P at the Ru(0001)/N-terminated wurtzite AlN(000$\bar{1}$) coincidence interface, minimum-energy site, areal solute density 1/0.76 nm⁻², commensurate 4:3 surface cells, θ = 30°, ε(AlN) = 0.5%, 0.5% / r²SCAN (remark: an idealized interface, with no sites tried inside the AlN) / distance between the phosphorus solute and its closest ruthenium neighbor 2.38 Å / distance between the phosphorus solute and its closest nitrogen neighbor 3.08 Å / Q$_{Bader}$(P solute) -0.14 e / P solute Voronoi volume 13.2 Å³